formula; symmetry; functional; result
Sc6GaS4; Cmcm; r²SCAN; "ε2^inter(0.5 eV) 67; ε2^inter(0.75 eV) 40; ε2^inter(1 eV) 28; ε2^inter(1.25 eV) 24; ε2^inter(1.5 eV) 16; ε2^inter(2 eV) 12"
Ca2 N4 Nb1 Zr1; P2/m; r²SCAN; "ε2^inter(3 eV) 9.0; ε2^inter(5 eV) 3.5"
Ge1 Ni5 Sc6; Immm; r²SCAN; "ε2^inter(3 eV) 13; ε2^inter(5 eV) 11"
B2 Ir2 La1 N2 Y1; P4mm; r²SCAN; "ε2^inter(3 eV) 11; ε2^inter(5 eV) 8.9"